First-principles data

* tetragonal NbHf2Ge (P4/mmm), neutral antisite Ge on the Hf sublattice (Ge_Hf), 32-atom cell: r2SCAN-L average DOS within approximately ±0.4 eV of the Fermi level 0.788 states/eV per atom
* tetragonal Hg4CdSe2Te3 (I-4m2), (100) surface, 6.8 Å film: DFT (r2SCAN) surface energy σ 0.2 J/m2